MACE-MPA-0 (machine-learned potential) gives the (11-20) surface of TaNbC2 (P-6m2) (7.3 Å film) a surface energy σ of 2.26 J m⁻².